TlYOSe [#25], ε_biax = +1.6% in the (010) plane | DFT-PBE | longest distance from Tl to its first shell of neighbours: 3.023 Å | strain normal to the (010) plane: -1.477 %
LiTl2Bi3Se6 [C2/m], -1.5% biaxial strain in the (010) plane | DFT-PBE | longest distance from Tl to its first shell of neighbours: 3.213 Å | strain normal to the (010) plane: 0.965 %
Tl2Ba2CuO6 [Cmce], -1.6% biaxial strain in the (001) plane | DFT-PBE | longest distance from Tl to its first shell of neighbours: 2.085 Å
Tl2Ga2SeTe3 [Fmm2], -0.75% uniaxial strain along [100] | DFT-PBEsol | longest distance from Tl to its first shell of neighbours: 3.509 Å | mean transverse strain: 0.214 %
ZrZnTl₂S₄ [#12], ε_biax = +3% in the (001) plane | DFT-PBE | longest distance from Tl to its first shell of neighbours: 3.825 Å | strain normal to the (001) plane: -3.024 %